We ran DFT-PBEsol on the potassium silver iridium hydride K2AgIrH6 (P-3m1, no. 164) and found that its K_0 is 24 GPa.